Calculated properties

Ga3 La1 O3 (space group P1) by r2SCAN → ρ 6.53 g/cc, energy relative to competing phases 68 meV/atom, cohesive energy (E$_{coh}$) 5.05 eV/atom, electronic DOS g(E$_F$) 0.10 per eV per atom
Ni4BiAs3 (space group Cmcm) by r2SCAN → ρ 9.01 g/cc, energy relative to competing phases 87 meV/atom, cohesive energy (E$_{coh}$) 3.87 eV/atom, electronic DOS g(E$_F$) 0.54 per eV per atom
MgScAlO4 (space group R3m) by r2SCAN → ρ 3.54 g/cc, energy relative to competing phases 54 meV/atom, cohesive energy (E$_{coh}$) 6.33 eV/atom
Cs2SbH (space group P4/nmm) by r²SCAN+rVV10 → ρ 3.46 g/cc, cohesive energy (E$_{coh}$) 2.13 eV/atom
CuZrO$_3$ (copper zirconate) (space group P$\bar{1}$) by r2SCAN → ρ 5.12 g/cc, energy relative to competing phases 152 meV/atom, cohesive energy (E$_{coh}$) 6.02 eV/atom
PrEuTiO4 (space group Pca21) by r²SCAN+U → ρ 6.64 g/cc, energy relative to competing phases 70 meV/atom
Hf1 K5 N1 O3 (space group P$\bar{1}$) by r2SCAN → ρ 2.73 g/cc, energy relative to competing phases 39 meV/atom, cohesive energy (E$_{coh}$) 4.03 eV/atom
Au1 Cu1 Ge1 Se3 (space group P$\bar{4}$) by r²SCAN+rVV10 → ρ 7.02 g/cc, energy relative to competing phases 59 meV/atom, cohesive energy (E$_{coh}$) 3.54 eV/atom, electronic DOS g(E$_F$) 0.45 per eV per atom
Cu3 In1 O6 (space group C2/m) by r2SCAN → ρ 5.83 g/cc, energy relative to competing phases 46 meV/atom, cohesive energy (E$_{coh}$) 4.00 eV/atom, electronic DOS g(E$_F$) 0.21 per eV per atom
Cu2 Pt1 Si1 (space group P2$_1$/m) by r2SCAN → ρ 11.04 g/cc, energy relative to competing phases 54 meV/atom, cohesive energy (E$_{coh}$) 4.83 eV/atom, electronic DOS g(E$_F$) 0.24 per eV per atom
delafossite-type CuNbN$_2$ by SCAN → ρ 6.21 g/cc
O4 Sn1 Te1 (space group C2) by r²SCAN+rVV10 → ρ 6.52 g/cc, energy relative to competing phases 102 meV/atom, cohesive energy (E$_{coh}$) 4.34 eV/atom
SrCe2Se4 (space group I-42d) by r2SCAN → ρ 6.01 g/cc, energy relative to competing phases -15 meV/atom, cohesive energy (E$_{coh}$) 5.12 eV/atom
Be3SiS5 (space group P63mc) by r2SCAN → ρ 1.82 g/cc, energy relative to competing phases 236 meV/atom, cohesive energy (E$_{coh}$) 4.26 eV/atom
IrCu2Ag (space group P4/nmm) by r2SCAN → ρ 13.04 g/cc, energy relative to competing phases 48 meV/atom, cohesive energy (E$_{coh}$) 4.40 eV/atom, electronic DOS g(E$_F$) 0.41 per eV per atom
Ni1 P1 Zn1 (space group F$\bar{4}$3m) by r²SCAN+rVV10 → ρ 6.38 g/cc, cohesive energy (E$_{coh}$) 3.58 eV/atom, electronic DOS g(E$_F$) 0.502 per eV per atom
NaFeO3 (space group R-3) by r2SCAN → ρ 3.87 g/cc, energy relative to competing phases -46 meV/atom, cohesive energy (E$_{coh}$) 4.35 eV/atom
Al1 As2 Ti1 (space group Cmc2$_1$) by r²SCAN+rVV10 → ρ 4.68 g/cc, energy relative to competing phases 211 meV/atom, cohesive energy (E$_{coh}$) 4.33 eV/atom, electronic DOS g(E$_F$) 0.16 per eV per atom
C3 Cr5 Mg2 (space group R$\bar{3}$m), NM calculation by r2SCAN → ρ 5.06 g/cc, cohesive energy (E$_{coh}$) 4.18 eV/atom, electronic DOS g(E$_F$) 0.922 per eV per atom
Li$_2$BeSiO$_4$ (lithium beryllium silicate) (space group I$\bar{4}$) by r²SCAN+rVV10 → ρ 2.74 g/cc, energy relative to competing phases 18 meV/atom, cohesive energy (E$_{coh}$) 5.77 eV/atom [lab value: Li2BeSiO4 (liberite, Pc): density 2.688 g/cm³]
MnTe$_2$ (manganese ditelluride) (space group P$\bar{3}$m1) by r2SCAN → ρ 6.29 g/cc, energy relative to competing phases 2 meV/atom, electronic DOS g(E$_F$) 0.41 per eV per atom [lab value: MnTe2 (Pa-3): density 6.15 g/cm³ (from lattice constant)]
P$_3$N$_5$ (triphosphorus pentanitride) (space group P2$_1$/c) by r2SCAN → ρ 3.20 g/cc, energy relative to competing phases 101 meV/atom, cohesive energy (E$_{coh}$) 4.58 eV/atom [lab value: P3N5 (α): density 2.77 g/cm³]
T2-MgAl$_2$C$_2$ by r2SCAN → ρ 2.98 g/cc, energy relative to competing phases -35 meV/atom, cohesive energy (E$_{coh}$) 5.01 eV/atom
Ag1 Ga1 Nb2 S5 (space group Pmmm) by r²SCAN+rVV10 → ρ 5.20 g/cc, energy relative to competing phases 313 meV/atom, cohesive energy (E$_{coh}$) 4.62 eV/atom, electronic DOS g(E$_F$) 0.38 per eV per atom